Simulation summary

formula & space group & system & method & remark & result \\
\hline
α-cristobalite SiO2(101) slab with 4.9 single Si–OH groups per square nanometer of surface & - & reaction O-H* + BCl3 + NMe3 → O-BCl2* + NMe3·HCl (first ligand exchange), 1.63 nm² surface cell & transition-state theory on HSE06-D3(BJ)//r2SCAN+rVV10 & r2SCAN+rVV10 missed its lab check on barriers; a higher saddle may lie on the way; other bonds change too & log10(k/s⁻¹) from the adsorbed state at 100 °C 3.6; log10(k/s⁻¹) from the adsorbed state at 200 °C 5.9; log10(k/s⁻¹) from the adsorbed state at 300 °C 7.4; log10(k/s⁻¹) from the adsorbed state at 400 °C 8.5 \\
Hf0.5Zr0.5O2:Mg (Pca2₁, 6.25% cation-site substitution, 3.12% of O sites vacant for charge balance) & - & ε = 0% (biaxial), (001) film, Hf15Zr15Mg2O62 SQS supercell, uniform P reversal, spacer and polar layers trading places & HSE06 on r2SCAN+rVV10 geometries & - & theoretical electronic band gap (at the transition state) 5.44 eV \\
non-crystalline In–Ga–Zn oxide with [In]:[Ga]:[Zn] = 5:1:6 & - & O atom (bonded to 2 In and 2 Zn at 1.92 to 2.52 Å), defect-free, melt-quenched sample 7 & DFT-r2SCAN & such values missed their lab check; a learned potential made the glass & ¹⁷O quadrupolar coupling constant C_Q 3.58 MHz; quadrupolar asymmetry 0.32 \\
amorphous oxide of In and Ga in the atomic ratio 2:1 & - & O atom (bonded to 2 In and 2 Ga; to 3 In and 2 Ga without the defect; 2.85 Å from the defect) at interstitial H (charge -1; as a hydroxyl; nearest metals Ga at 2.6 Å, In at 2.7 Å, In at 2.7 Å, In at 2.8 Å and Ga at 3.0 Å) & DFT-r2SCAN & such values missed their lab check; a learned potential made the glass; it may ionize in a larger cell; metals trap two of the electrons, and in HSE06 such forms are almost never as stable as charge +1 & ¹⁷O quadrupolar coupling constant C_Q -3.13 MHz; quadrupolar asymmetry 0.45 \\
(111) surface of iridium with 25% of its fcc hollows occupied by oxygen in a 2×2 superstructure & - & surface Ir atom (bonded to H, O and 9 Ir; 1.2 Å below the adsorbate-free surface's top heavy atom; one of 2 alike) beside reacted SiH3(NMe2) (split into C2H7NSi (on Ir and O), H (on Ir) and OH (with O from the slab, with no bond to the surface)), coverage = 0.98/nm2 & RPBE ΔSCF on r2SCAN+rVV10 geometries & its lab check passed, but had no case like this; other products may be lower & BE(Ir 4f7/2) relative to the Fermi edge with single-line experimental calibration 60.68 eV; Ir 4f7/2 BE shift from the substrate signal -0.13 eV \\
cubic Y2O3 & Ia-3 & vanadium substitutional on Y, charge +2, on the Y site with 6 O at 2.25 to 2.33 Å, atom: Y with 6 O at 2.21 to 2.54 Å, 4.0 Å from the defect & PBEsol ΔSCF on r2SCAN geometries & such values missed their lab check, which had only other elements & Y 3d BE shift referenced to the same crystallographic site in the pristine host 0.69 eV; Y 3d core-level shift with respect to the site-averaged pristine bulk value 0.67 eV \\
outward diffusion of C at the Si-terminated ZrSi2(021) surface & - & axes c < a < b, 1.6 C atoms/nm², from its most stable site up to 2.58 Å deep to that on the surface & RPBE on rescaled rev-vdW-DF2 geometries & not checked against measurements; a host atom moved far off its site & Ea (overall, without ZPE) 0.96 eV \\
F2 on hydroxylated β-Ga2O3(010) (5.8 terminal and 5.8 bridging OH per nm²) & - & coverage 0.73 per nm², reacted: split into OHF (with OH from the surface, unbound) and F (on Ga), 1 F-F bond opened & r2SCAN+rVV10 & not checked against measurements; other products may be lower & adsorption energy of the reacted state relative to the gas-phase molecule (negative if exothermic) -2.46 eV \\
amine-functionalized monoclinic HfO2(001) (3.8 bridging NH2 per nm², 3.8 bridging OH per nm²) & - & band of the twist of NH2 bonded to two Hf (one mode per cell) at the reacting site after the step N-H* + MoO2Cl2 → N-MoO2Cl* + HCl, 1.1 nm² supercell & DFT-PBEsol & such values missed their lab check in r2SCAN+rVV10; the product may have lower forms & band position (harmonic approximation) 672 cm-1 \\
2H-AlN & - & Y substitutional on Al next to a Zn substitutional on Al, charge 0, spin 1/2, about Cs symmetry, nucleus: Al with 4 N at 1.85 to 1.89 Å, 1.87 Å from the atom with the most spin, mean of 2 alike & DFT-HSE06 & the isotropic part lacks core polarization & smallest-magnitude principal value of the ²⁷Al hyperfine tensor -22.1 MHz; intermediate-magnitude principal value of the ²⁷Al hyperfine tensor -23.6 MHz; largest-magnitude principal value of the ²⁷Al hyperfine tensor -24.2 MHz \\
SiO2 layer on the (110) surface of silicon & - & Si atom (bonded to 1 O at 1.65 Å and 3 Si at 2.33 to 2.38 Å; bonded to the added O; 0.8 Å into the Si from the interface) at interstitial O (charge 0; 0.7 Å into the Si from the interface) in a stack & r2SCAN ΔSCF on HSE06 geometries & atoms' shifts narrowly missed their lab check; one small model of the interface; the frozen core made Si's shifts 12% too large in test molecules & Si 2p core-level shift relative to the same atom in the defect-free structure 0.77 eV \\
perovskite KTaO3 with 6 Nb for Ta in 8 formula units & - & one quasi-random cell, stress-free, space group Cm, pseudocubic axes a ≤ b ≤ c & DFT-PBEsol & not checked against measurements; the cell is polar, so this may be a frozen ferroelectric's response; one mode may be slightly unstable; the soft mode is very sensitive to the pseudopotentials; includes local shifts around the defects & ionic contribution to the polarization based on formal charges 20.3 μC/cm² \\
amorphous Al2O3 with 7.2 F per nm² & - & etch step HF(g) → F (on 1 Al) + H (on 1 O), with the surface's O-Al and O-Al parted (HF splitting its H-F bond, starting over Al and O), 1.11 nm² cell & transition-state theory on RPBE//r2SCAN+rVV10 & not checked against measurements; one patch of a glass that a learned potential made; the surface is metastable, as it has a lower form & log10(k/s⁻¹) for barrier crossing from the adsorbed state at 25 °C 5.2; log10(k/s⁻¹) for barrier crossing from the adsorbed state at 250 °C 8.6; log10(k/s⁻¹) for barrier crossing from the adsorbed state at 600 °C 10.4 \\
initially clean InP(110) after adsorption of 1.4 Br atoms per nm² & - & removal of one surface atom as InBr(g), surface unit cell of 1.47 nm² & HSE06//r2SCAN+rVV10 & not checked against measurements; an upper bound & ΔE_removal at the most favorable site found, with any ligands drawn from the surface 2.38 eV \\
Pt/Pt(100), single adatom at a close-packed step & - & - & transition-state theory on PBEsol with r2SCAN+rVV10's prefactor & the same calculation in r2SCAN+rVV10 missed its lab check on barriers & terrace diffusion hop rate per path at 25 °C 1.1e-07 s⁻¹; terrace diffusion hop rate per path at 100 °C 0.00084 s⁻¹; terrace diffusion hop rate per path at 250 °C 22 s⁻¹; terrace diffusion hop rate per path at 400 °C 6100 s⁻¹ \\
Si(100)-(2×1), with one OH and one H on each dimer, and every OH on the same side of the row & - & C atom (in a molecule with no bond to the surface; bonded to 3 F and C) of intact adsorbed CF3COOH, coverage 0.85 per nm² & r2SCAN ΔSCF on r2SCAN+rVV10 geometries & not checked against measurements; the surface is metastable, as it has a lower form; at best metastable, as a reacted form is lower & initial-state C 1s CLS vs. C with 3 F and one C as nearest neighbors in CF3COOH vapor -0.29 eV \\
hexagonal La2O3 & - & N substitutional on O, overall spin moment 1 μB when the defect charge is +4, 2 μB when it is +3, metastable arrangement when it is +4 & HISS & may be a broken-symmetry spin state; one charge is never the lowest (negative U); such values missed their lab check & reorganization energy in charge state +4, from the optimized geometry of charge state +3 1.10 eV; S (q = +4, from the q = +3 geometry) 40; accepting-mode phonon energy ħΩ for charge state +4, along the +4/+3 configuration coordinate 22 meV; reorganization energy in charge state +3, from the optimized geometry of charge state +4 1.16 eV; S (q = +3, from the q = +4 geometry) 41; accepting-mode phonon energy ħΩ for charge state +3, along the +4/+3 configuration coordinate 23 meV \\
surface reaction H2O_ads → OH_ads + H_ads on Mo(110) with 8.9 × 10¹⁴ cm⁻² of preadsorbed Cl & - & 1.12 nm² surface supercell & optB88-vdW//rev-vdW-DF2 & the same calculation in rev-vdW-DF2 missed its lab check on clean surfaces' barriers; the barrier may be too high, as the path starts above the reactants' lowest state; the layer rearranges into a higher form than its reference, and a lower one may exist; it binds differently on the clean surface & transition-state energy relative to that on the clean surface, both referenced to the gas phase 1.20 eV \\
adlayer of atomic Zr on Al-terminated D023-ZrAl3(110) & - & 1.47 nm² surface supercell & RPBE//rev-vdW-DF2 & not checked against measurements; lies above a mixture of thinner and denser layers in rev-vdW-DF2 & ΔEf per adsorbate at 2.7 nm^-2 vs. Zr(s), mean 0.24 eV; ΔEf per adsorbate at 4.1 nm^-2 vs. Zr(s), mean 0.16 eV; ΔEf per adsorbate at 5.4 nm^-2 vs. Zr(s), mean 0.15 eV; ΔEf per adsorbate at 6.8 nm^-2 vs. Zr(s), mean 0.14 eV; ΔEf per adsorbate at 8.2 nm^-2 vs. Zr(s), mean 0.08 eV \\
Na atom inserted into amorphous Ta4N & - & starting positions at the largest voids, after relaxation, mean over sites & PBEsol on r2SCAN geometries & not checked against measurements; a learned potential made the glass & incorporation energy with respect to bulk Na 2.54 eV \\
amorphous Ga-Zn oxide (Ga:Zn = 1:1) & - & Zn atom (neighbours O at 1.92, 1.95 and 1.97 Å; H at 1.63 Å; nearest metal Ga at 3.09 Å; 1.63 Å from the defect) at an O vacancy holding one H (charge -1; as H on metal; the missing O was bonded to 1 Ga and 3 Zn; nearest metals Zn at 1.7 Å, Zn at 1.9 Å, Ga at 2.2 Å, Zn at 2.6 Å and Ga at 3.2 Å) & r2SCAN ΔSCF & not checked against measurements; a learned potential made the glass; metals trap two of the electrons; without the cell's charged background, about 0.2 eV higher per unit of positive charge & Zn 2p chemical shift in binding energy, referenced to the average of all Zn sites in the defect-free film -0.21 eV \\
wurtzite ZnO & P63mc & Sn on Zn's site next to interstitial H, net spin 1 μB at charge +2 and 0 μB at charge +1 & DD-r2SCAN & one charge is never the lowest (negative U); the pair isn't bound at some charges; such values missed their lab check & luminescence band width at 0 K for capture of an electron by the defect with charge +2 0.42 eV \\
O vacancy with added NH near the interface of amorphous HfO2 on amorphous In2O3 & - & z = 2.0 Å into amorphous HfO2, with z = 0 at interface 1 & HISS & one site in one model; shallow levels aren't counted; the passivant doesn't stay bonded at the defect; the defect moves or rebonds away from this site; a nearby site is lower; a lower state of another sort isn't counted; includes a wider rearrangement of the stack; a more oxidized form may be more stable & q(EF = E_VBM), a-In2O3 6 e \\
RuO2 (110) surface, no adsorbates & - & etch step CH3Cl(g) → CH3 (on 1 Ru) + Cl (on 1 Ru) (CH3Cl breaking its C-Cl bond), surface unit cell of 1.18 nm² & r2SCAN+rVV10 & r2SCAN+rVV10's magnetism here may be an artefact & chlorine-carbon distance in the transition-state geometry, for the bond that breaks 2.29 Å; lower bound on ν‡, the imaginary frequency at the saddle point 230 cm-1 \\